Simulation summary

formula  space group  system  theory  remark  result
amorphous ternary oxide containing indium and zinc in a mole ratio of 1 to 2  -  O atom (neighbours Zn at 1.96 Å (which has 5 O), Zn at 1.97 Å (4 O), In at 2.13 Å (6 O), In at 2.25 Å (6 O)), no defects, quench #5, broadening = 1 eV, energy calibrated to expt. ZnO peak  r2SCAN with half a core hole  such values missed their lab check; a learned potential made the glass  photon energy at which the O K-edge absorption cross section first reaches 0.25 Mb 531.71 eV; normalized first moment of the O K-edge XAS spectrum over 528–548 eV 538.90 eV; O K-edge XAS peak position (1st of 4 peaks) 534.3 eV; O K-edge NEXAFS peak energy (2nd peak out of 4) 537.5 eV; O K-edge XANES peak position (peak 3 of 4) 539.1 eV; X-ray absorption peak energy Ep (O K edge, 4th of 4 peaks) 541.7 eV
cubic indium(III) arsenide  F-43m, no. 216  fluorine replacing arsenic, charge state 0, optimized geometry with off-center F, similar to an interstitial-vacancy complex  HSE06 (partly with r2SCAN force constants) + T-matrix  not checked against measurements; rough, as a distortion around the defect is nearly unstable  lowest-lying phonon scattering resonance frequency, phase-shift derived, sharp or broad 1.2 THz
MgZnSe₂  P-4m2, no. 115  iron replacing magnesium, ordered phase of the alloy  DD-RSH-CAM  this method missed its lab check on levels  ZPL energy for electron capture by the +1 charge state 2.80 eV; dFC (electron capture, initial charge state +1) 0.35 eV; ⟨ħω⟩ (e⁻ capture, initial q = +1) 28 meV; Huang–Rhys factor S (lower bound, electron capture, q = +1) 12.6; classical barrier height Eb for radiationless electron capture at defect charge +1 4.27 eV; emission peak energy for radiative electron capture in charge state +1 2.45 eV
one Se atom on suspended graphene containing a double vacancy with its 4 rim C atoms replaced by N  -  -  r2SCAN+rVV10  r2SCAN+rVV10 missed the one such barrier measured; the top is no saddle, but the path's highest minimum  energy at the permeation saddle point (free-atom limit taken as zero) -1.31 eV
amorphous ternary oxide containing gallium and zinc in a mole ratio of 5 to 1  -  Ga atom (bonded to 5 O; 2.95 Å from the defect) at interstitial H (charge -1; as a hydroxyl; nearest metals Ga at 2.5 Å, Zn at 2.6 Å, Ga at 2.7 Å, Zn at 2.8 Å and Ga at 3.0 Å)  HSE06 on r2SCAN geometries  such values missed their lab check; a learned potential made the glass; metals trap two of the electrons  C_Q (e²qQ/h) of ⁷¹Ga -23.0 MHz
monolayer MoS2, with one top S in 16 missing  -  reaction ZnEt2 → ZnEt* + Et* (dissociative adsorption), A = 1.40 nm² per surface cell  rev-vdW-DF2//r2SCAN+rVV10  not checked against measurements  reactant adsorption energy (negative if bound) -0.54 eV; reaction energy ΔE, separated reactants → product, at the most favorable site found 0.48 eV
α-cristobalite SiO₂(101) slab with single (Q3) silanols at a coverage of 4.9 nm⁻²  -  Hf atom (in Cl2Hf; bonded to 2 Cl, and to 2 O of the surface) of the adsorbed product of the step O-HfCl3* + H → O-HfCl2* + HCl (earlier: HfCl4 binds at O-H and loses Cl as HCl), surface concentration Γ = 0.61 nm⁻²  r2SCAN+rVV10  the product may have lower forms  shortest Hf-Cl bond distance 2.32 Å; Hf-Cl bond length (max) 2.41 Å; shortest Hf–O bond length to the surface 1.94 Å; d_max(Hf–O_surf) 2.30 Å; height above the topmost non-hydrogen atom of the adsorbate-free surface 1.1 Å
amorphous ternary oxide containing indium and zinc in a mole ratio of 2 to 1  -  In atom (bonded to 6 O at 2.07 to 2.38 Å) (the lower in coupling of 2 such), sample 7, generated by quenching, no defect introduced  LAK on r2SCAN geometries  such values missed their lab check, which had only other elements; a learned potential made the glass  nuclear quadrupole interaction constant C_Q(¹¹⁵In) -231 MHz
zinc-blende SiGe  -  boron replacing germanium adjacent to oxygen at an interstitial site, an ordered alloy, charge -1, Cs symmetry, local vibrational mode: the 6th highest of 11, mostly of atoms other than the defect's O and B  DFT (r2SCAN)  -  harmonic vibrational wavenumber 422 cm⁻¹
homogeneous gas-phase protolytic reaction between SiH₂I₂ and (CH₃)₃CNH₂ producing SiHI₂NHC(CH₃)₃ and H₂  -  -  transition-state theory with Eckart tunneling on ωB97M-V//ωB97X-D3(BJ)  this method missed its lab check on rates  log10(k∞/cm³ molecule⁻¹ s⁻¹) at 100 °C -33.7; log10(k∞/cm³ molecule⁻¹ s⁻¹) at 200 °C -30.1; log10(k∞/cm³ molecule⁻¹ s⁻¹) at 300 °C -27.7; log10(k∞/cm³ molecule⁻¹ s⁻¹) at 400 °C -25.9
an extra Mo atom in amorphous ZrO2  -  Fermi level at mid-gap  DFT (r2SCAN)  not checked against measurements; a learned potential made the glass  q of the most stable charge state 4 e
pristine α-Al₂O₃(1-102)  -  C atom (bonded to O and 2 C; one of 2 alike) of intact adsorbed acetylacetone (enol), surface concentration Γ = 0.82 nm⁻²  r2SCAN+rVV10  at best metastable, as a reacted form is lower  bond length d(C-O) 1.36 Å; minimum C–C bond length 1.36 Å; longest C-C bond distance 1.47 Å; height above the topmost non-hydrogen atom of the adsorbate-free surface 2.5 Å
dissociation of adsorbed N(CH₃)₂ into adsorbed CH₃NCH₂ and H on the N-covered, Si-terminated NbSi₂(10-12) surface (5.9 N nm⁻²)  -  in-plane cell area 1.53 nm²  r2SCAN+rVV10//rev-vdW-DF2  not checked against measurements; the surface itself rearranges; the layer rearranges into a lower form than its reference; the layer has a lower arrangement that the search missed  ΔE_rxn (species adsorbed separately) -0.13 eV
S on C's site with added H near the SiO₂/4H-SiC(11-20) interface  -  2.2 Å into the 4H-SiC from interface 1  TASK  one site in one model; one charge is only metastable; includes a wider rearrangement of the stack; the same calculation in HSE06 missed its lab check  thermodynamic transition level ε(+2/+1) relative to the 4H-SiC valence band maximum -0.23 eV
IrO₂ (iridium dioxide)  P4₂/mnm, no. 136  germanium diffusion via vacancies, Ir sublattice, paired with V_Ir, rich limits at the elemental references or the onset of spontaneous vacancy formation, other compounds not considered  PBEsol on r2SCAN geometries  the same calculation in r2SCAN missed its lab check; diffusion in real samples may be far faster  Ir-rich activation energy for diffusion via equilibrium vacancies 7.69 eV; O-rich activation energy for diffusion via equilibrium vacancies 5.03 eV
amorphous mixed oxide of indium, gallium and zinc in the atomic proportions 10:1:1  -  O atom (bonded to 4 In; 2.83 Å from the defect) at an O vacancy holding one H (charge -1; as H on metal; the missing O was bonded to 3 In and 1 Ga; nearest metals In at 1.8 Å, Ga at 1.9 Å, In at 2.4 Å, In at 2.8 Å and In at 3.4 Å)  DFT (r2SCAN)  not checked against measurements; a learned potential made the glass; it may ionize in a larger cell; metals trap two of the electrons, and in HSE06 such forms are almost never as stable as charge +1; without the cell's charged background, about 0.2 eV higher per unit of positive charge; with the core hole its sign may differ  O 1s binding energy shift in the initial-state approximation, relative to the O mean in the pristine film 0.22 eV; O 1s binding energy shift in the initial-state approximation, relative to the same atom without the defect -0.03 eV
wurtzite aluminum nitride  P6₃mc, no. 186  germanium replacing aluminum adjacent to lithium replacing aluminum, global-minimum configuration found for each charge state  DD-r2SCAN  not checked against measurements  algebraically smallest eigenvalue of Pij, the elastic dipole tensor, in the -1 charge state with EF at the valence-band edge (positive if the crystal expands) -2.4 eV; intermediate principal value of the elastic dipole tensor (positive = expansive) for charge state -1, Fermi level at the VBM 8.4 eV; P_max(q = -1, EF = E_VBM), largest eigenvalue of the elastic dipole tensor (positive = expansion) 8.7 eV
V₂AlC (vanadium aluminum carbide)  P6₃/mmc, no. 194  N trapped at a vacancy of V  r2SCAN+rVV10 on rescaled r2SCAN geometries  not checked against measurements  log₁₀ cv for 50% N trapping at 100 °C (cv in vacancies per host atom) -3.0; log₁₀ cv for 50% N trapping at 400 °C (cv in vacancies per host atom) -2.3; log₁₀ cv for 50% N trapping at 800 °C (cv in vacancies per host atom) -2.0
surface reaction Al(CH₃)Cl_ads → Al(CH₃)_ads + Cl_ads on single-crystal Ni(111)  -  -  r2SCAN+rVV10//rev-vdW-DF2  this method puts whole depositions too far uphill  ΔE_rxn (species adsorbed separately) -0.28 eV
Ti-doped monoclinic Hf₀.₇₅Zr₀.₂₅O₂ (P21/c) with 3.12% of cation sites substituted  -  no applied stress, one SQS realization with cell contents Hf₂₃Zr₈TiO₆₄  r2SCAN+rVV10  not checked against measurements  pseudocubic lattice parameter, shortest axis 5.091 Å; bpc (apc ≤ bpc ≤ cpc) 5.187 Å; longest pseudocubic lattice constant 5.263 Å
GaN(0001) with a mixed termination of 75% Ga–OH and 25% Ga–H₂O, after Br replaces 5.7 × 10¹⁴ OH per cm²  -  reaction OH(surface) + HBr(g) → Br(surface) + H2O(g), surface area of 1.05 nm² per cell  rev-vdW-DF2//r2SCAN+rVV10  not checked against measurements; a rebuilt layer, which a real surface needn't reach; the polar slab has an unscreened field; the starting surface has a lower form  mean energy of reaction for building up this coverage from zero -0.57 eV; average reaction energy from 2.9 per nm² to this coverage -0.52 eV
zinc-blende GaP  F-43m  Bi on Ga's site  DD-RSH-CAM  -  ZPL energy for electron capture by the +1 charge state 1.21 eV; dFC (electron capture, initial charge state +1) 0.26 eV; ⟨ħω⟩ (e⁻ capture, initial q = +1) 34 meV; classical barrier height Eb for radiationless electron capture at defect charge +1 0.85 eV; emission peak energy for radiative electron capture in charge state +1 0.95 eV; full width at half maximum of the emission band at room temperature for electron capture at charge +1 0.29 eV
Nb₃Al (triniobium aluminide)  Pm-3n, no. 223  rearranged defect that began as N on Al's site  DFT (r2SCAN)  the lattice has imaginary phonons in one or more functionals; a host atom left its site as it relaxed; probably only metastable against splitting into two defects  relaxation volume in a 216-site supercell -0.6 Å^3; minimum interatomic distance between the defect atom and Nb 2.01 Å; N distance from the center of its starting site 1.09 Å; Bader charge of the N defect atom -1.64 e
monoclinic (P21/c) ZrO2 with Y on 3.12% of the cation sites and H on 1.56% of the anion sites  -  stress-free, one quasi-random Zr31YO63H cell  HSE06 on r2SCAN+rVV10 geometries  not checked against measurements  calculated band gap (counting any defect levels) 5.26 eV